Calculated properties

RuFePr2Si2 (P-4m2); r²SCAN; shear modulus 43 GPa; Young's modulus 108 GPa